First-principles data

When four-coordinate vacancy next to Al in HfO2 (Δμ(O) = −2.1 eV) is calculated with r2SCAN (Freysoldt), the trap depth of the first electron is 1.44 eV, the E_rel (first electron) is 1.26 eV and the optical ionization energy of the first trapped electron is 2.70 eV.